Simulation summary

crystal & symmetry & method & remark & formation energy [eV/atom] \\
\hline
Hf3InN4 & Pm-3m, cubic & DFT-LDA & doubtful: it includes the strain energy of another functional's geometry & -1.70 \\
CoIrSi4 & P4/mmm, tetragonal & MACE-MPA-0 (machine-learned potential) & - & -0.48 \\